Simulation summary

Crystal & Space group & Case & Functional & ¹³C isotropic hyperfine parameter a$_{iso}$ [MHz] & Dipolar part of the ¹³C hyperfine interaction, (A∥ − A$_{iso}$)/2 [MHz] & Integrated spin magnetization in the atom's Voronoi volume [electrons] \\
\hline
C & Fd$\bar{3}$m & pair made of a substitutional Be atom and a substitutional Be atom, charge +1, spin 1/2, about Cs symmetry, nucleus: C with 4 C at 1.54 to 1.56 Å, 2.46 Å from the atom with the most spin & PBEsol on HSE06 geometries & 9.00 & 3.24 & 0.022 \\
4H-SiC & - & Pt replacing Si, 4H polytype, charge +1, spin 1/2, on the hexagonal site of Si, about Cs symmetry, nucleus: C with 3 Si at 1.88 to 1.91 Å and 1 Pt at 2.01 Å, 2.01 Å from the atom with the most spin, mean of 2 alike & DD-PBE0 on HSE06 geometries & 3.38 & 7.94 & 0.077 \\